Crystal & Space group & System & Theory & Remark & Result \\
\hline
CMo & P-6m2, No. 187 & Au solute, rich limits from the elemental reference phases or the onset of spontaneous vacancy formation, neglecting secondary compound phases & RPBE on r2SCAN geometries & not checked against measurements & equilibrium E_a for interstitial diffusion from the ground-state site, Mo-rich 8.58 eV; equilibrium E_a for interstitial diffusion from the ground-state site, C-rich 8.95 eV \\
Ni3Si & Pm-3m, No. 221 & In solute, rich limits from the elemental reference phases or the onset of spontaneous vacancy formation, neglecting secondary compound phases & DFT (r2SCAN) & not checked against measurements; a lower, disordered structure isn't counted; this route is in doubt & equilibrium E_a for interstitial diffusion from the ground-state site, Ni-rich 7.04 eV; equilibrium E_a for interstitial diffusion from the ground-state site, Si-rich 5.93 eV \\
N5Ta4 & I4/m, No. 87 & Li solute, rich limits from the elemental reference phases or the onset of spontaneous vacancy formation, neglecting secondary compound phases & optB86b-vdW on r2SCAN geometries & not checked against measurements; this route is in doubt & equilibrium E_a for interstitial diffusion from the ground-state site, Ta-rich 5.53 eV; equilibrium E_a for interstitial diffusion from the ground-state site, N-rich 6.36 eV \\
RhSi & Pnma, No. 62 & V solute, rich limits from the elemental reference phases or the onset of spontaneous vacancy formation, neglecting secondary compound phases & PBEsol on r2SCAN geometries & not checked against measurements & equilibrium E_a for interstitial diffusion from the ground-state site, Rh-rich 3.44 eV; equilibrium E_a for interstitial diffusion from the ground-state site, Si-rich 4.30 eV \\
NTa & P-6m2, No. 187 & Au solute, rich limits from the elemental reference phases or the onset of spontaneous vacancy formation, neglecting secondary compound phases & PBEsol on r2SCAN geometries & not checked against measurements & equilibrium E_a for interstitial diffusion from the ground-state site, Ta-rich 10.91 eV; equilibrium E_a for interstitial diffusion from the ground-state site, N-rich 13.58 eV \\